unsupported 6-cation-layer HfO2 (001) slab cleaved from the monoclinic P21/c phase, 2×1 in-plane supercell, bare slab, 2 La replacing Hf plus 1 O vacancy in a 53 Å² cell, dopants in the topmost cation layer
functional: r2SCAN+rVV10
remark: not checked against measurements; includes a lasting rearrangement of the host
average bond-vector distortion on doping, cation layer 1 counted from the dopant side: 0.86 angstrom
average bond-vector distortion on doping, cation layer 2 counted from the dopant side: 0.20 angstrom
average bond-vector distortion on doping, cation layer 3 counted from the dopant side: 0.08 angstrom
average bond-vector distortion on doping, cation layer 4 counted from the dopant side: 0.04 angstrom
average bond-vector distortion on doping, cation layer 5 counted from the dopant side: 0.02 angstrom
average bond-vector distortion on doping, cation layer 6 counted from the dopant side: 0.01 angstrom